Computed values

r²SCAN+rVV10 predicts that Cs2TlAlF6 in Fm-3m, cubic has a total magnetic moment per atom of 0.0 Bohr magnetons per atom.
DFT-r2SCAN gives BaHgSe2 in Pnma a total magnetic moment per atom of 0.0 Bohr magnetons per atom.